rhombohedral CoGeTe (space group #146)
functional: DFT-r2SCAN
density: 7.66 g/cm³
energy above competing phases: 255 meV/atom
cohesive energy: 3.51 eV/atom
states at Fermi level: 0.50 per eV per atom

tetragonal Al8ZnPt4Ni6Ti (space group #139)
functional: DFT-r2SCAN
density: 9.44 g/cm³
energy above competing phases: 37 meV/atom
cohesive energy: 5.05 eV/atom
states at Fermi level: 0.36 per eV per atom

cubic GaCa3O (space group #221)
functional: DFT-r2SCAN
shear modulus: 43 GPa
Young's modulus: 103 GPa

orthorhombic Ba3B2N4 (space group #19), (101) face
functional: DFT-r2SCAN
surface energy: 0.68 J/m²

tetragonal AlNi4Ti2Ge (space group #123)
functional: DFT-r2SCAN
formation energy: -0.57 eV per atom

orthorhombic VTi3C3N (space group #47)
functional: DFT-r2SCAN
density: 5.27 g/cm³
energy above competing phases: 23 meV/atom
cohesive energy: 6.92 eV/atom
states at Fermi level: 0.36 per eV per atom

hexagonal close-packed Ti, (0001) face
functional: DFT-r2SCAN
surface energy: 2.20 J/m²
lab value: Ti (P63/mmc): mean surface energy 1.7 J/m²

AgSbSe (space group Pnma)
functional: r2SCAN+rVV10
bulk modulus: 47 GPa